When orthorhombic Ba4TeSCl4 (#31) (spin polarization neglected) is calculated with DFT-r2SCAN, the density is 4.10 g/cm³ and the cohesive energy is 4.44 eV/atom.